Computed values

W3MoGeSi7 in I4mm, point defect Ge_W[0] (next to 2 Ge and 8 Si), 24-atom host supercell, chemical potentials taken from the elemental phases
functional: PET-MAD-S 1.6 (machine-learned potential)
ΔEf: 4.82 eV

ScSbSe2Te in R3m, neutral Se-on-Te antisite (next to 3 Sb), 30-atom cell, from the pure elements
functional: optB88-vdW
remark: doubtful: it includes the strain energy of another functional's geometry
ΔEf: -0.41 eV

Cd3SeTe2 in P6_3mc, point defect V_Cd[0] (next to 4 Te), 36-atom host supercell, chemical potentials taken from the elemental phases
functional: PBE
ΔEf: 2.49 eV

Ti3MoAl8 in Imm2, point defect O_i[0], 24-atom host supercell, chemical potentials taken from the elemental phases
functional: PBE
remark: doubtful: it includes the strain energy of another functional's geometry
ΔEf: -2.14 eV

layered hexagonal AlN in P63/mmc, neutral Li interstitial, 32-atom cell, N-rich
functional: LDA
remark: doubtful: it includes the strain energy of another functional's geometry
ΔEf: 3.67 eV

ScGa2Al3N6 in Cm, neutral Sc-on-Ga antisite (site 1 of 2), 36-atom cell, from the pure elements
functional: r2SCAN+rVV10
ΔEf: -2.20 eV

tungstia (WO3) in Cmcm, point defect H_i[0], 32-atom host supercell, chemical potentials taken from the elemental phases
functional: PBE
ΔEf: 2.47 eV

ordered Ge0.4Si0.6 in R3m, point defect Li_i[0], Si-rich case, periodic cell with 40 atoms
functional: PBE
ΔEf: 0.30 eV

In6As5Sb in Pm, point defect V_In[0] (site 5 of 6), 24-atom host supercell, chemical potentials taken from the elemental phases
functional: r2SCAN
remark: doubtful
ΔEf: 3.72 eV

PbSnSe2 in P1, point defect V_Se[0] (site 4 of 6), 24-atom host supercell, chemical potentials taken from the elemental phases
functional: PBEsol
ΔEf: 2.18 eV

BiSb3Se3Te3 in Cm, point defect Se_i[0], 30-atom host supercell, chemical potentials taken from the elemental phases
functional: PBE+D3(BJ)
ΔEf: 1.45 eV

hexagonal Laves phase zirconium dialuminide, point defect Al_Zr[0], Al-rich case, periodic cell with 36 atoms
functional: PBE
ΔEf: 0.45 eV